Calculated properties

We ran r²SCAN with HSE06 band edges on Zn_Mg in rock-salt MgO (under the most favourable growth conditions for the dopant, Δμ_Zn = 0 eV and Δμ_Mg = -2.66 eV relative to the elemental phases) (remark: the defect may not keep this charge in a larger cell; not checked against measurements) and found that its formation energy with Fermi level at valence band top (charge -1) is 7.28 eV. We ran RPBE on r²SCAN geometries on Na migration by the vacancy mechanism in NiSi in Pnma (on Si's site, paired with a vacancy of Si, axes b < a < c) (remark: not checked against measurements; activation energies built on it missed their lab check) and found that its migration barrier (along [010]) is 1.34 eV, its upper bound on the migration barrier (in all three dimensions) is 1.59 eV and its top of the highest hop in which the guest moves (above the lowest guest-vacancy pair) is 0.13 eV. We ran PBE0-D3(BJ)//ωB97X-D3(BJ) on gas-phase dissociative attachment (e + Ru(PF3)4 → PF3⁻ + Ru(PF3)3) (remark: not checked against measurements; a ground state's spin is unsure) and found that its thermochemical threshold energy at 0 K is 2.13 eV. When WSi2 (I4/mmm) is measured, the work function is 4.7 eV (300 K). When the (112) surface of WSi2 in I4/mmm (outer planes as cut: Si/W/Si/Si at depths of 0.0/0.7/1.3/2.0 Å, axes: 3.2 × 3.2 × 7.9 Å) is calculated with r²SCAN+rVV10//rev-vdW-DF2 (remark: not checked against measurements), the work function is 4.81 eV. We ran ωB97X-D3(BJ) on the reactant complex of the gas-phase abstraction Cu(dmap)2 + H → Cu(CH3N(CH3)CHCH(CH3)O)(dmap) + H2 (singlet; dmap: 1-dimethylamino-2-propoxide) and found that its C-H distance (bond that the reaction breaks) is 1.10 Å, its C-H Mayer bond order (bond that the reaction breaks) is 0.91, its H-H distance (bond that the reaction forms) is 2.07 Å and its H-H Mayer bond order (bond that the reaction forms) is 0.00. When As on Ga's site in wurtzite GaN in P63mc (in its lowest form at each charge) is calculated with HSE06 (remark: not checked against measurements), the lowest principal value of the elastic dipole (positive if it expands the crystal) (charge 0) is 3.2 eV, the middle principal value of the elastic dipole (positive if it expands the crystal) (charge 0) is 3.2 eV and the highest principal value of the elastic dipole (positive if it expands the crystal) (charge 0) is 15.3 eV. We ran r2SCAN on an O atom (bonded to 1 Ga and 2 Zn; to 1 In, 1 Ga and 1 Zn without the defect; 3.16 Å from the defect) at an O vacancy holding one H (charge -1; as H on metal; the missing O was bonded to 2 In and 1 Ga; nearest metals Ga at 1.9 Å, In at 2.0 Å, In at 3.1 Å, Zn at 3.1 Å and In at 3.8 Å) in InGaZnO4 in a low-density amorphous state at 4.75 g/cm³ (remark: such values missed their lab check; a learned potential made the glass; it may ionize in a larger cell; metals trap two of the electrons, and in HSE06 such forms are almost never as stable as charge +1) and found that its quadrupole coupling C_Q of ¹⁷O is 4.05 MHz and its field-gradient asymmetry η is 0.41. We ran RPBE + a Boltzmann size-effect model on Heusler LuCu2In in #225 (no grain boundaries, completely diffuse surface scattering, orientation average) (remark: not checked against measurements; its bulk resistivity comes from a calculation that missed its lab check) and found that its square-wire resistivity at 295 K (5 nm wide) is 42.8 μΩ cm, its square-wire resistivity at 295 K (10 nm wide) is 28.7 μΩ cm, its square-wire resistivity at 295 K (20 nm wide) is 21.6 μΩ cm and its square-wire resistivity at 295 K (50 nm wide) is 17.5 μΩ cm. We ran r2SCAN on slip on (010) with slip vector [100] in tetragonal MoSi2 in #139 (interplanar spacing 1.60 Å at the slip plane) and found that its slip vector length is 3.202 Å. When the gas-phase reaction MoOCl4 + SiH(OSiH3)3 → MoH(OSi(OSiH3)3)Cl4 (second reactant: a molecular model of a hydride; surface modeled: silica) is calculated with PBE0-D3(BJ)//ωB97X-D3(BJ) (ωB97X-V for some structures) (remark: not checked against measurements; a species has a lower, rearranged form), the reaction enthalpy at 298 K is -44.3 kJ/mol. When Mn_Si in β-Si3N4 in #176 (charge -1, spin 2, about Cs symmetry, nucleus: Si with 4 N at 1.69 to 1.74 Å, 3.04 Å from the atom with the most spin) is calculated with DD-PBE0 on HSE06 geometries, the net spin on the atom (in its Voronoi cell) is 0.013 electrons. We ran r2SCAN on K2Mg5Sn3 in I4/mmm (r2SCAN structure) and found that its mean Fermi velocity is 2.86 ×10⁵ m/s.